Computed values

LAK predicts that Ir2Pd2GeSi3 (Pm) has an electronic DOS in a window of about ±0.2 eV centered on the Fermi energy of 0.201 states/eV per atom.

PBEsol gives Nb an electronic DOS in a window of about ±0.2 eV centered on the Fermi energy of 1.495 states/eV per atom and a ⟨v_F⟩ of 5.695 10⁵ m/s.

PBEsol predicts that C1 Cr1 Mo1 N1 (P-6m2) (under 8 GPa) has an electronic DOS in a window of about ±0.2 eV centered on the Fermi energy of 0.359 states/eV per atom.

PBE predicts that Co3 Fe2 Pt3 (Pmmm) (with the lattice vectors of Fe2Co3Au3) has an electronic DOS in a window of about ±0.2 eV centered on the Fermi energy of 0.950 states/eV per atom, a spin polarization ratio near the Fermi energy of -58.47 % and a maximum atom-resolved spin moment of 3.088 μB.